{"formula": "clean Ru(0001) vs. amorphous SiO2 with 4.1 OH/nm²", "case": "initial uptake of bis(cyclopentadienyl)ruthenium after the inhibitor butanal (100 Pa; a full layer wherever it stays), precursor at 10 Pa", "xc": "transition-state theory on r2SCAN+rVV10 (no better than guessing on published processes)", "remark": "this method missed its lab check on sticking probabilities; first steps on ideal surfaces, not a film's selectivity; one patch of a glass that a learned potential made; the slab has a lower form; this approach missed its lab check on selectivity; uptake on Ru(0001) may be too high", "log10 of the ratio of the uptake rate on Ru(0001) to that on SiO2 at 150 °C": 1.9, "log10 of the ratio of the uptake rate on Ru(0001) to that on SiO2 at 250 °C": 0.6, "log10 of the ratio of the uptake rate on Ru(0001) to that on SiO2 at 350 °C": -0.2}